MgCdB4 (space group Pmmm); r²SCAN+D4; calculated energy band gap 0.00 eV
MoAlO4 (space group Cmmm); DFT-PBEsol (remark: without LO-TO splitting); highest-frequency Γ mode without LO–TO splitting 845 1/cm
Ta2MoIr (space group Fm-3m), at the lattice parameters of Ta2NbIr; rVV10 (remark: without LO-TO splitting); highest-frequency Γ mode without LO–TO splitting 215 1/cm
Ba2CuS3 (space group Immm); MACE-MPA-0 (machine-learned potential); arithmetic mean of the Voigt and Reuss shear moduli 23.23 GPa; aggregate Young's modulus Y (VRH) 60.10 GPa; isotropic Poisson ratio (VRH) 0.293; aggregate compressional wave velocity VP 4.274 km s⁻¹; vt (polycrystal) 2.310 km s⁻¹; Debye temperature derived from elastic moduli 254.0 K
AgAlSeS (space group Cc); rev-vdW-DF2; mean atomic volume 23.0 Å³ per atom
YSc2In3N6 (space group P-3m1); DFT-PBEsol; bulk modulus 187 GPa
Hf3ZrC4 (space group Pmmm); DFT-PBEsol; E_f -1.01 eV atom⁻¹
Sc3O4Br (space group P4/mmm); MACE-MPA-0 (machine-learned potential); mean atomic volume 14.6 Å³ per atom
NbIrCo2 (space group P4/mmm), biaxially strained by +1.6% in the (110) plane; DFT-PBEsol; mean atomic volume 13.0 Å³ per atom
LaYCN2O2 (space group P3m1); mBEEF; E_f -2.41 eV atom⁻¹
HgCdS2 (space group P3m1), at the lattice parameters of HgZnS2; DFT-PBEsol; mean NN distance 2.426 Å; average of the 4 shortest interatomic distances from the Cd site 2.424 Å
MgPt2Al (space group P4/mmm), at the lattice parameters of MgAu2Al; DFT-PBEsol (remark: without LO-TO splitting); highest-frequency Γ mode without LO–TO splitting 261 1/cm
Ti3RhMn2 (space group P4/mmm); MACE-MPA-0 (machine-learned potential); Γ-point frequency of the computational cell's topmost phonon branch 291.7 1/cm
RbAgSiF6 (space group P312); AM05; calculated minimum direct band gap 3.396 eV
Zr2TiPt3GeSi2 (space group Imm2); GW (G0W0 from r²SCAN); calculated energy band gap 1.64 eV
AgSbF4 (space group P4/mmm); DFT-HSE06; calculated energy band gap 3.13 eV